How well do first-principles methods describe perovskite LaLuO3?

Static dielectric constant. Calculations give 30.7 with r2SCANh, 35.06 with PBEsol, 30.5 with HSEsol, 32.3 with r²SCAN and 32.2 with HSE06. Measurements give 22 (perovskite, single crystal).

Band gap. Calculations give 4.11 eV with LDA, 4.52 eV with PBE, 8.28 eV with PBE0@PBE, 4.21 eV with OFR2, 7.23 eV with DD-r2SCANH with spin-orbit coupling, 4.16 eV with PBEsol, 4.44 eV with r2SCAN+SOC, 4.65 eV with r²SCAN, 7.27 eV with HSE06@PBE, 4.84 eV with SCAN+rVV10, 4.81 eV with r2SCAN+D4, 4.15 eV with PBEsol+D3, 6.36 eV with HSE06 and 11.41 eV with ωB97X. Measurements give 5.6 eV (optical gap, perovskite).

Thermal expansion at 300 K. Calculations give 7.4 10⁻⁶/K with r²SCAN. In the lab it is 4.1 10⁻⁶/K (perovskite, 298 to 1273 K, average over range).